Calculated properties

Formula, System, Functional, Remark, "Reaction energy per added molecule (on going from 3.72 to 4.34 per nm², negative if favourable) [eV]", "Reaction energy per added molecule (on going from 4.34 to 5.21 per nm², negative if favourable) [eV]"
bare (110)-oriented niobium surface, "ordered monolayer of the phosphonic acid C4H11O3P (R-PO(OH)2 → RPO3H* + ½ H2, R = butyl)", optB88-vdW on rev-vdW-DF2 geometries, "not checked against measurements; a small difference, which magnifies errors", -3.4, -2.9